DFT results

LiY$_{2}$B$_{6}$ [P4/mbm, #127]; DFT (PBE); ΔE$_{f}$: -0.43 eV/atom
At2ICl [Pm]; r2SCAN+rVV10; ΔE$_{f}$: -0.15 eV/atom
BeAl$_{2}$S$_{4}$ [I$\bar{4}$2m, #121]; r2SCAN+rVV10; ΔE$_{f}$: -1.25 eV/atom
La$_{2}$SI$_{2}$ [R$\bar{3}$m, #166]; r2SCAN+rVV10; ΔE$_{f}$: -2.02 eV/atom
Li$_{2}$AuO$_{2}$ [C2/m, #12]; r2SCAN meta-GGA; ΔE$_{f}$: -1.34 eV/atom
LiBeB3N4 [Pm]; r2SCANh; ΔE$_{f}$: -1.24 eV/atom
MgB$_{2}$O$_{4}$ [P$\bar{1}$, #2]; r2SCAN+rVV10; ΔE$_{f}$: -2.73 eV/atom
Ba4As3 [I-43d]; r2SCAN+rVV10; ΔE$_{f}$: -1.32 eV/atom
PrCoAl$_{4}$ [Pmma, #51]; DFT (PBE); ΔE$_{f}$: -0.50 eV/atom
Ga$_{2}$B$_{3}$P$_{5}$O$_{20}$ [P1, #1]; r2SCAN meta-GGA; ΔE$_{f}$: -2.40 eV/atom
Ag$_{2}$CuTaSe$_{4}$ [P$\bar{4}$2m, #111]; r2SCAN+rVV10; ΔE$_{f}$: -0.48 eV/atom
K$_{2}$MnO$_{3}$ [Cmcm, #63]; r2SCAN+rVV10; ΔE$_{f}$: -1.89 eV/atom
CdZn$_{3}$S$_{4}$ [P$\bar{4}$3m, #215]; HSEsol; ΔE$_{f}$: -0.91 eV/atom
Li$_{2}$S$_{2}$O$_{6}$ [R$\bar{3}$, #148]; r2SCAN meta-GGA; ΔE$_{f}$: -1.67 eV/atom
TiRuO$_{4}$ [I4$_{1}$md, #109]; r2SCAN+rVV10; ΔE$_{f}$: -2.27 eV/atom
Ti2Al3C4 [P63/mmc]; DFT (PBE); ΔE$_{f}$: -0.38 eV/atom
BiBe$_{2}$F$_{7}$ [C2/m, #12]; r2SCAN meta-GGA; ΔE$_{f}$: -3.09 eV/atom
KLi4Br5 [Cc]; r2SCAN meta-GGA; ΔE$_{f}$: -1.75 eV/atom
Ti6InPb [Fm-3m]; r2SCAN meta-GGA; ΔE$_{f}$: -0.16 eV/atom
LaAc$_{2}$MnO [P4/mmm, #123]; r2SCAN meta-GGA; ΔE$_{f}$: -1.09 eV/atom
TaMnGe [P$\bar{6}$2m, #189]; r2SCAN meta-GGA; ΔE$_{f}$: -0.34 eV/atom
Cs$_{2}$Sc$_{3}$F$_{11}$ [Pmmm, #47]; r2SCAN meta-GGA; ΔE$_{f}$: -3.96 eV/atom
tetragonal FeCr$_{2}$O$_{4}$; r2SCAN meta-GGA; ΔE$_{f}$: -2.14 eV/atom [experiment: FeCr2O4 (spinel, Fd-3m): formation enthalpy -1446.4 kJ/mol (298 K)]
PbSO4 [Ama2]; r2SCAN+rVV10; ΔE$_{f}$: -1.59 eV/atom [experiment: PbSO4 (anglesite, Pnma): formation enthalpy -919.94 kJ/mol (298 K)]
HfAl$_{2}$Ge [I4/mmm, #139]; DFT (PBE); ΔE$_{f}$: -0.36 eV/atom
Li$_{4}$MnSn$_{2}$O$_{7}$ [C2/c, #15]; r2SCAN+U; ΔE$_{f}$: -2.09 eV/atom
Cu2HgSnS4 [I-42m]; DFT (PBE); ΔE$_{f}$: -0.30 eV/atom
KLiZrF$_{6}$ [Immm, #71]; r2SCAN meta-GGA; ΔE$_{f}$: -3.67 eV/atom
tetragonal BiOCl [P4/nmm]; r2SCAN+rVV10; ΔE$_{f}$: -1.50 eV/atom [experiment: formation enthalpy -366.9 kJ/mol (tetragonal, 298 K)]
LaMgAl$_{2}$ [Cmmm, #65]; r2SCAN meta-GGA; ΔE$_{f}$: -0.36 eV/atom
NiCN$_{2}$ [P6$_{3}$/mmc, #194]; r2SCAN+rVV10; ΔE$_{f}$: 0.00 eV/atom
ScPtGe [Pnma, #62]; r2SCAN meta-GGA; ΔE$_{f}$: -1.15 eV/atom